Computed values

* LiBi4Ta3O14 (C2/c): r²SCAN mean atomic volume 13.6 Å³ per atom